Calculated properties

Formula  Space group  Theory  Longest distance from Nd to its first shell of neighbours [Å]
Nd2NiO4  Fmmm, No. 69  DFT-PBEsol  2.710